Computed values

compound, symmetry, case, theory, semilocal IP [eV], E_vac − E_CBM (semilocal DFT) [eV]
rhombohedral ZnInAsTe (11-20) surface, R3m, atoms: as cut, r2SCAN+rVV10, 4.95, 4.18